Computed values

Q: What does r²SCAN+rVV10 give for the point defect F_S in rhombohedral molybdenum disulphide (Wyckoff 3a site, 3-fold coordinated by Mo, mean neighbour distance 2.40 Å) (remark: the spin is unsure)?
A: The number of unpaired spins in charge state +1 is 0.0, the number of unpaired spins in charge state 0 is 1 and the m_loc(F), q = 0, PAW-sphere projection is 0.05 μB.

Task: estimate the HSE06 result for the V_In–V_O complex in IGZO in P2/m, No. 10 (cation-ordered, In site with 6 O neighbours (mean 2.19 Å) and O site with 3 In + 1 Zn neighbours (mean 2.12 Å), moment 1 μB in charge state +2 and 2 μB in charge state +1, metastable configuration at charge +2) (remark: may be a broken-symmetry spin state; one charge is never the lowest (negative U); one charge would lose its carrier to a band; such energies were too low in their lab check).
Answer: vertical emission energy for radiative electron capture at charge state +2 2.05 eV and E_abs for hole photoemission to the valence band from q = +2 (vertical) 0.97 eV

Q: What does r²SCAN give for an In atom (neighbours O at 2.02, 2.11, 2.13, 2.16 and 2.22 Å; nearest metal In at 3.12 Å; 2.3 Å from the defect) at an O vacancy (charge +1; the missing O was bonded to 3 In and 1 Ga; nearest metals Ga at 1.8 Å, In at 2.3 Å, In at 2.6 Å, In at 2.7 Å and Ga at 3.6 Å) in indium gallium oxide (amorphous, 1 In per 1 Ga) (remark: a learned potential made the glass; this form is never the stable one in HSE06)?
A: The l = 0 component of the spin population in the atom's PAW augmentation sphere is 0.007 electrons, the p spin population ρp inside the atom's PAW sphere is 0.007 electrons and the atomic d spin population ρd within the PAW radius is 0.007 electrons.

Task: estimate the r²SCAN result for an O atom (bonded to 3 In and 1 Zn; 3.22 Å from the defect) at interstitial H (charge -1; as H on metal; nearest metals In at 1.7 Å, In at 3.1 Å, In at 3.3 Å, Ga at 3.6 Å and Zn at 3.7 Å) in a-InGaZnO (In:Ga:Zn = 3:1:2) (remark: such values missed their lab check; a learned potential made the glass; usually not the lowest form at this charge; the sign means little, as η is near 1).
Answer: electric quadrupole coupling constant C_Q of the O-17 nucleus 2.65 MHz and η (EFG) 0.95

Task: estimate the r²SCAN+rVV10//rev-vdW-DF2 result for MoCl5 adsorbed on the Si-terminated (112) surface of tetragonal MoSi2 precovered with Si at 16.9 nm⁻² (slab cell with a surface area of 1.24 nm²) (remark: the same calculation in rev-vdW-DF2 missed its lab check on clean surfaces; the surface itself rearranges; the layer rearranges into a lower form than its reference; an adsorbed state may be short-lived; the layer has a lower arrangement that the search missed).
Answer: adsorption energy relative to that on the clean surface (positive = destabilized) -0.08 eV

Task: estimate the HSE06 result for O on B's site beside a vacancy of N in free-standing monolayer h-BN (remark: the same atoms are lower as another defect; a charge is only barely stable; such values missed their lab check).
Answer: transition level ε(+1/0) measured from the VBM 0.08 eV and (+1/0) transition level referenced to vacuum -6.48 eV

Q: What does r²SCAN on r²SCAN+rVV10 geometries give for a C atom (in C2H6N; bonded to 3 H and N; one of 2 alike) of the adsorbed product of the step SiMe2(NMe2)2 → SiMe2(NMe2)* + NMe2* on clean TiN(100) surface (areal coverage of 0.86 per square nanometer) (remark: the product may have lower forms)?
A: The Q_Bader of C (ground state) is 0.41 e.

Task: estimate the PBEsol result for O-site co-substituted BaTiO3 perovskite (1 N + 1 F, 8-f.u. cell) (lowest-energy config. found, zero-stress cell, s.g. Cm, pc axes a ≤ b ≤ c, monodomain, const. strain, 0 K) (remark: the same calculation in r2SCAN+rVV10 missed its lab check; functionals disagree over twofold along one direction; the cell is polar, so this may be a frozen ferroelectric's response).
Answer: ⟨εs⟩ 119, static dielectric constant ε0 in the a direction 164, static dielectric constant along b 164 and static relative permittivity along the c axis 30.4